Calculated properties

crystal; system; method; smallest bond length d(Pt–Pt) [Å]; longest Pt-Pt bond distance [Å]; d(Pt–N_ads) [Å]
clean Pt(111); "surface Pt atom (bonded to 9 Pt, and to N of the adsorbate; 0.4 Å above the adsorbate-free surface's top heavy atom; one of 3 alike) beside intact adsorbed HfCp(NMe2)3, coverage 0.94 per nm²"; r2SCAN+rVV10; 2.75; 3.05; 2.13